interstitial H in amorphous In2O3 (in cells of 150 atoms)
functional: HISS
remark: a learned potential made the glass; not checked against measurements; leaves out levels buried in the valence band; some of its traps are shallow in r2SCAN, and may ionise in a larger cell
σ(ε_KS) of the filled defect level over sites, charge -1, OH group with two trapped electrons nearby: 0.36 eV